Formula  Space group  System  Functional  Remark  Result
isolated Mo⁰–Re⁰ atom pair  -  lowest electronic state found, classical scattering, repulsive part of the potential, vs. center-of-mass energy  scalar-relativistic MP2  not checked against measurements; far from CCSD(T), as second order isn't enough  momentum-transfer cross section (at 100 eV) 4.64 Å²; momentum-transfer cross section (at 300 eV) 3.21 Å²; momentum-transfer cross section (at 1000 eV) 1.93 Å²; momentum-transfer cross section (at 3000 eV) 1.08 Å²
Ti_Ir in IrAl(110) (Al/Ir-terminated, site depth 2.3 Å)  -  -  rev-vdW-DF2  -  height of Ti above the clean surface's top atoms -1.88 Å; displacement of Ti from the lattice site 0.46 Å; distance from Ti to the nearest Ir 2.51 Å; distance from Ti to the nearest Al 2.74 Å; Bader charge of Ti 1.21 e; largest displacement of a host atom 0.40 Å
Cu  Fm-3m, #225  Al-F pair (Al on Cu's site and F on Cu's site), 108-atom host supercell  PBEsol on rescaled r2SCAN geometries  not checked against measurements; only an order of magnitude, with no vibrational entropy  log10 of the equilibrium pairing constant (the pairs' concentration over the product of the lone atoms', all per host atom, in dilute solution at 100 °C) 5.7; log10 of the equilibrium pairing constant (the pairs' concentration over the product of the lone atoms', all per host atom, in dilute solution at 400 °C) 3.0
a-InGaZnO4 (low density, 5.53 g/cc)  -  Ga atom (bonded to 4 O; 2.27 Å from the defect) at interstitial H (charge +1; as a hydroxyl; nearest metals Ga at 2.3 Å, Ga at 2.3 Å, Zn at 2.5 Å, In at 2.9 Å and In at 3.0 Å)  LAK on r2SCAN geometries  such values missed their lab check; a learned potential made the glass; includes a lasting rearrangement of the glass; the sign means little, as η is near 1  quadrupole coupling C_Q of ⁷¹Ga 14.4 MHz
bare TiSi2 (001) substrate (C54 phase)  -  Cl atom (bonded to Mo, and to Ti of the surface; one of 2 alike) of intact adsorbed MoO2Cl2, 0.64 nm⁻² coverage  r2SCAN ΔSCF on r2SCAN+rVV10 geometries  not checked against measurements; the thin slab distorts; the surface is metastable, as it has a lower form; partly dissociated, with a bond stretched by over 18%; at best metastable, as a reacted form is lower  core-level Cl 2p3/2 binding-energy shift (relative to Cl bonded to Mo in gaseous MoO2Cl2, after adding the adsorbate-free surface's work function) -4.17 eV; initial-state part of the Cl 2p3/2 shift (relative to Cl bonded to Mo in gaseous MoO2Cl2, after adding the adsorbate-free surface's work function) -1.62 eV; final-state (screening) part of the Cl 2p3/2 shift (relative to Cl bonded to Mo in gaseous MoO2Cl2, after adding the adsorbate-free surface's work function) -2.55 eV
pseudomorphic Ti film on Ir(111)  -  -  rev-vdW-DF2  the same calculation in r2SCAN+rVV10 missed its lab check on wetting  energy per atom to add monolayer 1 from the unstrained bulk metal (negative if it wets) -0.59 eV; energy per atom to add monolayer 2 from the unstrained bulk metal -0.02 eV; energy per atom to add monolayer 3 from the unstrained bulk metal 0.17 eV; change in surface energy from the first monolayer, against the bulk metal -1.46 J/m²; binding energy per atom of the first monolayer against free atoms (positive if bound) 5.97 eV; energy per atom to bury the first monolayer under the substrate's top layer -0.98 eV
RhB  P63/mmc, #194  -  LAK  not checked against measurements  product ρλ of resistivity and mean free path (constant mean free path, along a) 23.2 ×10⁻¹⁶ Ω m²; product ρλ of resistivity and mean free path (constant mean free path, along c) 13.4 ×10⁻¹⁶ Ω m²; product ρλ of resistivity and mean free path (constant mean free path, averaged over directions) 18.7 ×10⁻¹⁶ Ω m²
near-interface O vacancy in interface model 2 of SiO2 on Si(001)  -  z = 2.5 Å into a-SiO2 (z = 0 at interface 1), bonding neighbors: 2 Si  hybrid DFT (HSE06)  one site in one model; one charge is only metastable; this method missed its lab check  transition level above valence band of Si (+2/+1) -0.43 eV; transition level below conduction band of Si (+2/+1) 1.55 eV; transition level above valence band of amorphous SiO2 (+2/+1) 3.34 eV; transition level below conduction band of amorphous SiO2 (+2/+1) 4.14 eV; transition level above valence band of Si (+2/0) -1.25 eV; transition level below conduction band of Si (+2/0) 2.38 eV
O atom transfer from adsorbed CH3CH(CH3)O to the Al-terminated Al3Ti(110) surface, leaving CH3CHCH3*  -  -  optB88-vdW//rev-vdW-DF2  not checked against measurements  reaction energy (each species adsorbed separately) -0.78 eV
the gas-phase ion-pair formation e⁻ + RuH2(CO)4 → RuH(CO)4⁺ + H⁻ + e⁻  -  -  B2GP-PLYP-D3(BJ)//ωB97X-D3(BJ)  not checked against measurements  thermochemical threshold energy at 0 K 9.50 eV
SiH2CH3* → SiHCH3* + H* on Mo(110)  -  -  harmonic transition-state theory on rev-vdW-DF2  this method missed its lab check on barriers  log10 of the forward rate constant in s⁻¹ (200 °C) 13.0; log10 of the forward rate constant in s⁻¹ (300 °C) 13.1; log10 of the forward rate constant in s⁻¹ (400 °C) 13.1; log10 of the backward rate constant in s⁻¹ (300 °C, per site at unit coverages) 9.4
formation of [WO4]²⁻(aq) and H⁺(aq) from [WO3(OH)]⁻(aq)  -  -  ωB97M-V/SMD//B3LYP-D4 with no outer waters and a literature proton hydration energy  this method missed its lab check; the method's mean absolute error on like measurements is 4.1 log units  pKa at 25 °C 8.4; standard Gibbs energy of reaction at 25 °C 47.7 kJ/mol